At the r2SCAN on r2SCAN+rVV10 geometries level, a surface N atom (bonded to 2 H and Si, and to Hf of the adsorbate; donating an H bond to N; level with the adsorbate-free surface's top heavy atom; one of 2 alike) beside the adsorbed product of the step Hf-N-H* + TiCl4 → Hf-N-TiCl3* + HCl (earlier: HfCl4 binds at N-H and loses Cl as HCl, then NH3 replaces the grafted group's Cl with NH2, releasing HCl (three times)) on β-Si3N4(0001) (6.0 NH2/nm², 6.0 NH/nm²) (at a coverage of 0.67/nm²) (remark: the product may have lower forms) shows a Bader charge of N (ground state) of -1.65 e, a Bader charge of N (with the core hole, counting its charge) of -1.45 e and a range of the initial-state N 1s shifts over the like atoms (highest less lowest) of 0.29 eV.
According to r2SCAN on r2SCAN+rVV10 geometries, a surface N atom (bonded to 3 Al, and to Mo of the adsorbate; level with the adsorbate-free surface's top heavy atom) beside reacted MoF6 (split into F4Mo (on Al and N) and 2 × F (on Al)) on bare AlN (10-10) substrate (at a coverage of 1.08/nm²) (remark: other products may be lower; less sure, as electrons probably drifted into a level that the hole pulls down) has a Bader charge of N (with the core hole, counting its charge) of -1.53 e.